DFT results

V2AlGa2 [P1, No. 1]; PET-MAD-S 1.6 (machine-learned potential); energy of mixing from V2Al3 and V2Ga3 in the C2/m structure -7.187 meV/atom